We ran RPBE//rev-vdW-DF2 on an Al(C2H5)3 surface species on the mixed Al–Ni termination of NiAl(110) with cyclopentadienyl (Cp) preadsorbed at an areal density of 1.8 nm⁻² (1.64 nm² cell) (remark: the same calculation in rev-vdW-DF2 missed its lab check on clean surfaces; the clean surface's cell may differ in width) and found that its change in adsorption energy from the clean surface (positive if weaker) is 0.37 eV. We ran optB88-vdW//rev-vdW-DF2 on O2 adsorbed on Rh(111) precovered with 4.0 Cl per nm² (1.01 nm² cell) (remark: the same calculation in rev-vdW-DF2 missed its lab check on clean surfaces; an adsorbed state may be short-lived) and found that its change in adsorption energy from the clean surface (positive if weaker) is 0.15 eV. We ran r2SCAN+rVV10//rev-vdW-DF2 on AlH3(N(CH3)3) adsorbed on Al-terminated θ-CuAl2(001) precovered with 2.2 acac per nm² (1.83 nm² cell, acac: acetylacetonate) (remark: the same calculation in rev-vdW-DF2 missed its lab check on clean surfaces; the surface itself rearranges; the layer rearranges into a higher form than its reference, and a lower one may exist; the layer has a lower arrangement that the search missed; the clean surface's cell may differ in width) and found that its change in adsorption energy from the clean surface (positive if weaker) is 0.42 eV. When Ru(PhEt)(chd) adsorbed on Ru(0001) precovered with 7.5 NH per nm² (1.59 nm² cell, PhEt: ethylbenzene, chd: 1,3-cyclohexadiene) is calculated with optB88-vdW//rev-vdW-DF2 (remark: the same calculation in rev-vdW-DF2 missed its lab check on clean surfaces; it binds differently on the clean surface), the change in adsorption energy from the clean surface (positive if weaker) is 0.63 eV.